Crystal  Space group  System  Method  Remark  Formation energy from the elements [eV per atom]
InMoTiC  P63mc  -  r²SCAN+rVV10  -  -0.52
strontium hafnium sulfide (SrHfS3)  Cmcm  -  DFT-PBEsol  -  -1.83
Ag3RhSc4  P4/mmm  -  AM05  doubtful: it includes the strain energy of another functional's geometry  -0.45
Lu4Sr3O9  R3  -  MACE-MPA-0 (machine-learned potential)  -  -3.46
SnMo3S2Se6  P-6m2  -  rev-vdW-DF2  -  -0.54
Zn5Te2SSe2  P1  P1 order with 50% unlike pairs  PET-OMAD-S (machine-learned potential)  -  -0.57
antimony selenobromide (SbSeBr)  P3m1  P3m1-ordered, unlike-pair fraction 12%  r²SCAN+D3(BJ)  -  -0.38
FeTlZn3O6  R3m  -  DFT-PBEsol  -  -1.23